DFT results

monoclinic Au2Ga2SeTe3 in C2, no. 5; DFT-LDA; calculated band gap 0.0 eV
Mo4S7Se in Cm; rVV10; calculated band gap 0.8 eV
Rh2Ru in Immm; HSE06 hybrid DFT; calculated band gap 0.0 eV
orthorhombic K2TlCl3 in Immm, no. 71; HSE06 hybrid DFT; calculated band gap 4.9 eV
trigonal Li6OTe2 in P-3m1, no. 164; HSE06 hybrid DFT; calculated band gap 2.4 eV
rhombohedral ZnInAsSe in R3m, no. 160; DD-RSH-CAM; calculated band gap 1.1 eV
monoclinic FrAu2CuSe2 in C2/m, no. 12, +2% uniaxial strain along [010], other dimensions held; HSE06 hybrid DFT; calculated band gap 2.2 eV
monoclinic NbNi4Ga in C2/m, no. 12, +2% biaxial strain in the (010) plane; r2SCAN meta-GGA; calculated band gap 0.0 eV
tetragonal HfRuIr6 in P4/mmm, no. 123; HSE06 hybrid DFT; calculated band gap 0.0 eV
Sr2Cu3Al in Cm; N12; calculated band gap 0.0 eV
tetragonal MnPtNi2 in I-4m2, no. 119; HSE06 hybrid DFT; calculated band gap 0.0 eV
hexagonal Ti6InGa in P-6m2, no. 187, on the lattice of Ti6InBi; r2SCAN+SOC; calculated band gap 0.0 eV
tetragonal GaAl2P2Sb in I-4m2, no. 119, at 2 GPa; HSE06 hybrid DFT; calculated band gap 1.6 eV
triclinic ZnCuP2O7 in P1, no. 1; HSE06 hybrid DFT; calculated band gap 3.6 eV
tetragonal Hf2Ru in P4/mmm, no. 123; PBEsol+DMFT; calculated band gap 0.0 eV
orthorhombic Ni2S in Cmcm, no. 63; HSE06 hybrid DFT; calculated band gap 0.0 eV
orthorhombic CuSnSb in Pmn2_1, no. 31; HSE12s; calculated band gap 0.0 eV
NbPt in Pmma; HSE12s; calculated band gap 0.0 eV [observed: NbPt (phase not stated): band gap 0 eV (a metal, no gap)]
tetragonal Ga3BP4 in P-4m2, no. 115, +0.75% biaxial strain in the (001) plane; DFT-LDA; calculated band gap 0.4 eV
cubic MgHfIrGa in F-43m, no. 216; HSE06 hybrid DFT; calculated band gap 0.0 eV
hexagonal RbIn2TlSe4 in P-6m2, no. 187, +2% biaxial strain in the (10-10) plane; vdW-DF-cx; calculated band gap 0.7 eV
monoclinic RbKAuAs in P2_1/m, no. 11, -2.25% biaxial strain in the (010) plane, other dimensions held; SG4; calculated band gap 0.9 eV
trigonal In2Al4P3Sb3 in P3m1, no. 156; HISS+SOC; calculated band gap 0.3 eV
tetragonal Ga3PSb2 in I-4m2, no. 119; HSE06 hybrid DFT; calculated band gap 0.8 eV
monoclinic YTiN2 in C2/m, no. 12; WC; calculated band gap 0.0 eV
Sr2ZnO3 in Immm; r2SCAN0; calculated band gap 3.4 eV
chalcopyrite beryllium silicon nitride in I-42d, no. 122; B1WC; calculated band gap 4.8 eV
orthorhombic NaIn2I3 in Immm, no. 71; r2SCANh; calculated band gap 2.3 eV
Hg3Zn5S8 in P3m1; r2SCANh; calculated band gap 1.3 eV
defect chalcopyrite CdAl2Te4; HSE06 hybrid DFT; calculated band gap 2.5 eV
wurtzite zinc(II) oxide, +1.5% shear strain between [1-100] and [11-20]; HSE06 hybrid DFT; calculated band gap 2.5 eV [observed: unstrained ZnO (P63mc): band gap 3.4 eV (298 K)]
K2InI5 in C2; DFT (PBEsol); calculated band gap 1.9 eV